First-principles data

Q: What does r2SCAN meta-GGA give for Nb12RhPt3 (Pmmm)?
A: The 4d-projected electron count per Nb site in the occupied bands is 4.2, the EF-referenced center of mass of the occupied Nb 4d partial DOS is -2.38 eV, the 4d-projected electron count per Rh site in the occupied bands is 8.1, the EF-referenced center of mass of the occupied Rh 4d partial DOS is -3.32 eV, the 5d-projected electron count per Pt site in the occupied bands is 8.7 and the EF-referenced center of mass of the occupied Pt 5d partial DOS is -4.47 eV.

Task: estimate the r2SCAN meta-GGA result for Ni₂Zr₃Hf (Fmm2).
Answer: C11 173 GPa, C12 82.2 GPa, C13 97.9 GPa, C22 187 GPa, C23 135 GPa and C33 166 GPa

Task: estimate the r2SCAN meta-GGA result for Ti₂Te₃ (C2/m).
Answer: closest Ti–Te contact distance 2.76 Å

Q: What does r²SCAN shifted to the HSE06 gap give for Li2RhF6 (P42/mnm)?
A: The calculated onset–gap separation (E_onset − E_gap) is 0.10 eV, the direct optical absorption onset E_onset at 10 μm⁻¹ is 2.61 eV, the optical absorption coefficient for vertical transitions at a wavelength of 589 nm is 0.00 per μm and the ideal solar cell efficiency for a 0.5 μm thick absorber with direct absorption only is 10.7 %.

Q: What does r²SCAN+rVV10 give for C₁₄H₁₆ClNO₂ (P2₁)?
A: The atomic volume is 9.1 A^3/atom.

Q: What does r2SCAN meta-GGA give for double perovskite OsInCa₂O₆?
A: The absolute value of the spin moment μS at the Os site (SOC included) is 1.33 μB.

Task: estimate the r2SCAN meta-GGA result for IrNi₂Zr (Pmmn).
Answer: calculated E_gap 0.00 eV

Q: What does r2SCAN meta-GGA give for Ir₃CoSc₂Si₄ (P4̄m2)?
A: The formation energy per atom is -0.92 eV per atom.

Q: What does r2SCAN meta-GGA give for Ti2WRh9 (P4/mmm)?
A: The C11 is 425 GPa, the C12 is 192 GPa, the C13 is 192 GPa, the C33 is 418 GPa, the C44 is 193 GPa and the C66 is 199 GPa.

Q: What does r2SCAN meta-GGA give for AlZn₆AgSr₂ (C2/m)?
A: The EFG tensor eigenvalue Vzz for Sr is -2.19 ×10²¹ V/m², the Sr quadrupolar asymmetry parameter ηQ is 0.19, the abs(CQ) for Sr is 16.2 MHz, the frequency of the uppermost Sr NQR line is 2.68 MHz, the EFG tensor eigenvalue Vzz for Ag is -8.89 ×10²¹ V/m² and the Ag quadrupolar asymmetry parameter ηQ is 0.50.

Task: estimate the r2SCAN meta-GGA result for Ag₂Pd₄Sr (I4/mmm).
Answer: DOS at EF 0.30 per eV per atom

Q: What does r2SCAN meta-GGA give for IrCo (P6̄m2)?
A: The closest Co–Ir contact distance is 2.60 Å.

Q: What does r²SCAN+U give for Np₃TlCs₄O₁₂ (I4/mmm)?
A: The average Bader volume per Cs atom is 30.1 Å3, the average Bader volume per Tl atom is 24.6 Å3, the average Bader volume per Np atom is 14.2 Å3 and the average Bader volume per O atom is 14.5 Å3.

Q: What does r2SCAN meta-GGA give for V12MoSi3 (Pmmm)?
A: The R at λ = 450 nm is 59 %, the R at λ = 550 nm is 59 %, the R at λ = 633 nm is 63 % and the R at λ = 650 nm is 63 %.

Task: estimate the r²SCAN+U result for GaCuF₅ (Immm).
Answer: 2p-projected electron count per F site in the occupied bands 5.6 and centroid of the occupied F 2p PDOS (E_VBM = 0) -2.28 eV

Q: What does r2SCAN meta-GGA give for RhCoMnGe (F4̄3m)?
A: The bare conduction-electron plasma energy Ep is 5.04 eV, the position of the lowest plasmon resonance is 18.96 eV, the solar absorptance at zero transmittance is 50 %, the T_lum (film thickness 10 nm) is 23 % and the mean imaginary dielectric constant ε₂ due to interband transitions at wavelengths of 800 to 2500 nm is 8.5.